DFT-HSE06 gives tetragonal (P42/nmc) Hf0.5Zr0.5O2 with Ga on 12.5% of the cation sites and compensating vacancies on 3.12% of the O sites (stress-free, one quasi-random Hf14Zr14Ga4O62 cell) (remark: not checked against measurements; the tetragonal cell is distorted, and is tetragonal only on average) an average high-frequency dielectric constant ε∞ of 4.45.
DFT (LDA) predicts that Pca2₁ ZrO2 with 12.5% La on cation sites, compensated by vacancies on 3.12% of O sites (0 GPa, Zr28La4O62 quasirandom supercell, single configuration) (remark: not checked against measurements; the polar phase is strongly distorted) has an average high-frequency dielectric constant ε∞ of 5.38.
DFT-PBEsol gives monoclinic (P21/c) HfO2 with Sr on 6.25% of the cation sites and compensating vacancies on 3.12% of the O sites (stress-free, one quasi-random Hf30Sr2O62 cell) (remark: not checked against measurements) an average high-frequency dielectric constant ε∞ of 4.82.
DFT-PBEsol predicts that Hf0.5Zr0.5O2 in the tetragonal P42/nmc structure with Er replacing 6.25% of the cations, charge-balanced by vacancies on 1.56% of the O sites (0 GPa, Hf15Zr15Er2O63 quasirandom supercell, single configuration) (remark: not checked against measurements) has an average high-frequency dielectric constant ε∞ of 5.32.
r²SCAN+rVV10 predicts that ZrO2 in the tetragonal P42/nmc structure with Ca replacing 6.25% of the cations, charge-balanced by vacancies on 3.12% of the O sites (-2% biaxial strain relative to the polar phase's (001) plane, lowest-energy orientation for this phase, one Zr30Ca2O62 SQS cell) (remark: not checked against measurements) has an average high-frequency dielectric constant ε∞ of 4.97.
DFT-PBEsol predicts that Pca2₁ ZrO2 with 12.5% Nd on cation sites, compensated by vacancies on 3.12% of O sites (0 GPa, Zr28Nd4O62 quasirandom supercell, single configuration) (remark: not checked against measurements; the polar phase is strongly distorted) has an average high-frequency dielectric constant ε∞ of 5.37.
DFT (LDA) predicts that tetragonal (P42/nmc) HfO2 with Er on 6.25% of the cation sites and compensating vacancies on 1.56% of the O sites (clamped to the polar phase's (001) plane at -2% biaxial strain, in its own lowest orientation, one quasi-random Hf30Er2O63 cell) (remark: not checked against measurements) has an average high-frequency dielectric constant ε∞ of 5.18.
r²SCAN+rVV10 predicts that (Gd,Ge):ZrO2, tetragonal P42/nmc, 6.25% Gd plus 3.12% Ge cation-site substitution with compensating vacancies on 1.56% of O sites (0 GPa, Zr29Gd2GeO63 quasirandom supercell, single configuration) (remark: not checked against measurements) has an average high-frequency dielectric constant ε∞ of 5.01.
DFT-HSE06 predicts that tetragonal P42/nmc HfO2 (fully relaxed cell) (remark: not checked against measurements) has an average high-frequency dielectric constant ε∞ of 4.47.
DFT-PBEsol gives tetragonal P42/nmc ZrO2 (epitaxial constraint: polar phase (111), biaxial strain +3%, orientation chosen by lowest energy for this phase) (remark: not checked against measurements; the tetragonal cell is distorted, and is tetragonal only on average; the atoms moved further after the cell was relaxed, which leaves some stress) an average high-frequency dielectric constant ε∞ of 5.36.
r²SCAN+rVV10 predicts that monoclinic (P21/c) Hf0.25Zr0.75O2 with Ba on 6.25% of the cation sites and compensating vacancies on 3.12% of the O sites (stress-free, one quasi-random Zr23Hf7Ba2O62 cell) (remark: not checked against measurements) has an average high-frequency dielectric constant ε∞ of 4.79.
DFT (LDA) predicts that ZrO2 in the tetragonal P42/nmc structure with Ca replacing 3.12% of the cations, charge-balanced by vacancies on 1.56% of the O sites (-1% biaxial strain relative to the polar phase's (111) plane, lowest-energy orientation for this phase, one Zr31CaO63 SQS cell) (remark: not checked against measurements) has an average high-frequency dielectric constant ε∞ of 5.52.
r²SCAN+rVV10 predicts that Hf0.5Zr0.5O2 in the tetragonal P42/nmc structure with Pb replacing 6.25% of the cations, charge-balanced by vacancies on 3.12% of the O sites (0 GPa, Hf15Zr15Pb2O62 quasirandom supercell, single configuration) (remark: not checked against measurements; the tetragonal cell is distorted, and is tetragonal only on average) has an average high-frequency dielectric constant ε∞ of 4.98.
r²SCAN+rVV10 gives polar orthorhombic (Pca21) HfO2 with N on 3.12% of the anion sites and F on 3.12% of the anion sites (no applied stress or strain, modeled with a Hf32O60N2F2 cell) (remark: not checked against measurements) an average high-frequency dielectric constant ε∞ of 4.76.
DFT-r2SCAN predicts that P21/c ZrO2 co-doped with 6.25% Gd and 6.25% Ga on the cation sublattice, charge-compensated by vacancies on 3.12% of O sites (0 GPa, Zr28Gd2Ga2O62 quasirandom supercell, single configuration) (remark: not checked against measurements) has an average high-frequency dielectric constant ε∞ of 4.71.
DFT (LDA) predicts that P21/c Hf0.5Zr0.5O2 co-doped with 6.25% La and 6.25% Sc on the cation sublattice, charge-compensated by vacancies on 3.12% of O sites (0 GPa, Hf14Zr14La2Sc2O62 quasirandom supercell, single configuration) (remark: not checked against measurements) has an average high-frequency dielectric constant ε∞ of 5.06.
r²SCAN+rVV10 predicts that monoclinic (P21/c) HfO2 with Ce on 6.25% of the cation sites, with the dopants filling adjacent cation planes in turn, normal to the polar phase's b axis (stress-free, Hf30Ce2O64 cell) (remark: not checked against measurements) has an average high-frequency dielectric constant ε∞ of 4.72.
DFT (LDA) gives the tetragonal polymorph of ZrO2 (P42/nmc) with germanium replacing 6.25% of the host cations (-1% biaxial strain relative to the polar phase's (001) plane, lowest-energy orientation for this phase, one Zr30Ge2O64 SQS cell) (remark: not checked against measurements) an average high-frequency dielectric constant ε∞ of 5.49.
r²SCAN+rVV10 gives HfO2 in the tetragonal P42/nmc structure with Sc replacing 12.5% of the cations, charge-balanced by vacancies on 3.12% of the O sites (0 GPa, Hf28Sc4O62 quasirandom supercell, single configuration) (remark: not checked against measurements; the tetragonal cell is distorted, and is tetragonal only on average) an average high-frequency dielectric constant ε∞ of 4.69.
DFT-PBEsol predicts that Hf0.5Zr0.5O2 in the tetragonal P42/nmc structure with Cr replacing 6.25% of the cations, charge-balanced by vacancies on 1.56% of the O sites (0 GPa, Hf15Zr15Cr2O63 quasirandom supercell, single configuration) (remark: not checked against measurements; the tetragonal cell is distorted, and is tetragonal only on average) has an average high-frequency dielectric constant ε∞ of 5.38.
DFT-PBEsol gives La+Nb co-substituted ZrO2 with the tetragonal P42/nmc structure (cation-site fractions: 6.25% La, 6.25% Nb) (0% biaxial strain relative to the polar phase's (001) plane, lowest-energy orientation for this phase, one Zr28La2Nb2O64 SQS cell) (remark: not checked against measurements) an average high-frequency dielectric constant ε∞ of 5.58.
DFT-PBEsol gives tetragonal (P42/nmc) ZrO2 with Ce on 12.5% of the cation sites (clamped to the polar phase's (111) plane at -2% biaxial strain, in its own lowest orientation, one quasi-random Zr28Ce4O64 cell) (remark: not checked against measurements) an average high-frequency dielectric constant ε∞ of 5.89.
DFT-PBEsol predicts that the tetragonal polymorph of ZrO2 (P42/nmc) with titanium replacing 6.25% of the host cations (+1% biaxial strain relative to the polar phase's (111) plane, lowest-energy orientation for this phase, one Zr30Ti2O64 SQS cell) (remark: not checked against measurements; the tetragonal cell is distorted, and is tetragonal only on average) has an average high-frequency dielectric constant ε∞ of 5.61.
DFT-r2SCAN predicts that tetragonal (P42/nmc) Hf0.5Zr0.5O2 with Si on 9.38% of the cation sites (stress-free, one quasi-random Zr15Hf14Si3O64 cell) (remark: not checked against measurements; the tetragonal cell is distorted, and is tetragonal only on average; the cell is held, and may deform if free) has an average high-frequency dielectric constant ε∞ of 4.72.
DFT (LDA) gives tetragonal P42/nmc Hf0.5Zr0.5O2 with Al substituting 3.12% of the cation sites and F substituting 1.56% of the anion sites (0 GPa, Zr16Hf15AlO63F quasirandom supercell, single configuration) (remark: not checked against measurements) an average high-frequency dielectric constant ε∞ of 5.32.
DFT-HSE06 gives Sr-doped monoclinic Hf0.75Zr0.25O2 (P21/c) with Sr on 6.25% of cation sites and charge-compensating vacancies on 3.12% of O sites (0 GPa, Hf23Zr7Sr2O62 quasirandom supercell, single configuration) (remark: not checked against measurements) an average high-frequency dielectric constant ε∞ of 4.22.
r²SCAN+rVV10 gives P21/c ZrO2 with 3.12% of the cations replaced by Mg and 3.12% by Mo (0 GPa, Zr30MgMoO64 quasirandom supercell, single configuration) (remark: not checked against measurements) an average high-frequency dielectric constant ε∞ of 4.98.
r²SCAN+rVV10 predicts that the tetragonal polymorph of Hf0.5Zr0.5O2 (P42/nmc) with cerium replacing 6.25% of the host cations (-2% biaxial strain relative to the polar phase's (111) plane, lowest-energy orientation for this phase, one Hf15Zr15Ce2O64 SQS cell) (remark: not checked against measurements; the tetragonal cell is distorted, and is tetragonal only on average) has an average high-frequency dielectric constant ε∞ of 4.93.
r²SCAN+rVV10 predicts that Mg+Nb co-substituted ZrO2 with the tetragonal P42/nmc structure (cation-site fractions: 3.12% Mg, 6.25% Nb) (0 GPa, Zr29Nb2MgO64 quasirandom supercell, single configuration) (remark: not checked against measurements) has an average high-frequency dielectric constant ε∞ of 5.12.
DFT-r2SCAN gives monoclinic (P21/c) HfO2 with Y on 12.5% of the cation sites and compensating vacancies on 3.12% of the O sites, with the dopants clustered on neighbouring sites (no applied stress or strain, modeled with a Hf28Y4O62 cell) (remark: not checked against measurements) an average high-frequency dielectric constant ε∞ of 4.40.
DFT-r2SCAN predicts that HfO2 in the tetragonal P42/nmc structure with Mg replacing 3.12% of the cations, charge-balanced by vacancies on 1.56% of the O sites (0% biaxial strain relative to the polar phase's (111) plane, lowest-energy orientation for this phase, one Hf31MgO63 SQS cell) (remark: not checked against measurements; the tetragonal cell is distorted, and is tetragonal only on average) has an average high-frequency dielectric constant ε∞ of 4.64.
DFT (LDA) gives Ge-doped monoclinic Hf0.25Zr0.75O2 (P21/c) with 3.12% of cation sites substituted (0 GPa, Zr24Hf7GeO64 quasirandom supercell, single configuration) (remark: not checked against measurements) an average high-frequency dielectric constant ε∞ of 5.21.